Computed values

unpassivated germanium (100) in the p(2×2) tilted-dimer structure, surface Ge atom (bonded to 3 Ge, and to N of the adsorbate; 0.6 Å below the adsorbate-free surface's top heavy atom; one of 2 alike) beside intact adsorbed HfCp(NMe2)3, coverage 0.78 × 10¹⁴ cm⁻² / r2SCAN+rVV10 (remark: partly dissociated, with a bond stretched by over 18%) / shortest bond length Ge-Ge 2.46 Å / longest bond length Ge-Ge 2.49 Å / bond length Ge-N (to the adsorbate) 2.04 Å